r2SCAN with HSE06 band edges run on Ca4GeP4 [No. 137], germanium-on-phosphorus antisite defect (Ge_P), Δμ at the growth limit of lowest defect ΔH_f (remark: further charges may be stable) finished: formation energy with Fermi level in mid gap = 1.00 eV
r2SCAN+rVV10 run on MgCl2 [No. 166] finished: exfoliation energy = 11.2 meV/Å², exfoliation energy = 42 meV/atom, layer ionisation energy = 8.64 eV, layer electron affinity = 1.62 eV, layer thickness between outermost nuclei = 2.74 Å
r2SCAN+rVV10 with HSE06 band edges run on o-SiP, sulfur substituting for phosphorus (S_P), 4a (0, 0.0, 0.64) finished: zero phonon line (hole capture at charge -1) = 1.37 eV, relaxation energy (hole capture at charge -1) = 0.82 eV, mean phonon energy (hole capture at charge -1) = 18 meV, lower bound on the Huang Rhys factor (hole capture at charge -1) = 45.2, classical barrier to nonradiative capture (hole capture at charge -1) = 0.09 eV, emission peak if radiative (hole capture at charge -1) = 0.55 eV
r2SCAN+U run on (31-1)-oriented Rb2LiVCl6 surface [No. 12], 2 Cl termination above Rb2LiVCl2, from the bulk band edges finished: electron affinity = 5.3 eV